First-principles data

When stannite-type Ag₂ZnSnS₄ is calculated with derived from AMSET without the carriers' screening of phonons (r2SCAN's bands fitted to HSE06's, with spin-orbit coupling), and from the phonons' Boltzmann equation (r2SCAN+rVV10), the peak figure of merit with electrons at 300 K for the calculated lattice is 0.082. When CuGaSeS (Cc) (temperature: 300) is calculated with derived from AMSET without the carriers' screening of phonons (r2SCAN's bands fitted to HSE06's, with spin-orbit coupling), and from the phonons' Boltzmann equation (r2SCAN), the peak figure of merit with electrons at 300 K for the calculated lattice is 0.019. When Cu₂ZnGeTeS₃ (Cm) is calculated with derived from AMSET without the carriers' screening of phonons (r2SCAN's bands fitted to HSE06's, with spin-orbit coupling), and from the phonons' Boltzmann equation (r2SCAN), the peak figure of merit with electrons at 300 K for the calculated lattice is 0.0319. When OsSbTe (P2₁/c) is calculated with derived from AMSET without the carriers' screening of phonons (r2SCAN's bands fitted to HSE06's, with spin-orbit coupling), and from the phonons' Boltzmann equation (r2SCAN+rVV10), the peak figure of merit with electrons at 300 K for the calculated lattice is 0.0078. We ran derived from AMSET without the carriers' screening of phonons (r2SCAN's bands fitted to HSE06's, with spin-orbit coupling), and from the phonons' Boltzmann equation (r2SCAN+rVV10) on tantalum sulfide (Ta₂S₉) (P1̄) and found that its peak figure of merit with electrons at 300 K for the calculated lattice is 0.056. We ran derived from AMSET without the carriers' screening of phonons (r2SCAN's bands fitted to HSE06's, with spin-orbit coupling), and from the phonons' Boltzmann equation (r2SCAN) on Mg₂SnGeN₄ (Pmn2₁) and found that its peak figure of merit with electrons at 300 K for the calculated lattice is 0.0023. When lithium copper vanadium oxide (LiCuV₂O₆) (R3) (temperature: 300) is calculated with derived from AMSET without the carriers' screening of phonons (r2SCAN's bands fitted to HSE06's, with spin-orbit coupling), and from the phonons' Boltzmann equation (r2SCAN+U), the peak figure of merit with electrons at 300 K for the calculated lattice is 0.1366. When Bi2TeS2 (R-3m) is calculated with derived from AMSET without the carriers' screening of phonons (r2SCAN's bands fitted to HSE06's, with spin-orbit coupling), and from the phonons' Boltzmann equation (r2SCAN+rVV10), the peak figure of merit with electrons at 300 K for the calculated lattice is 0.0578.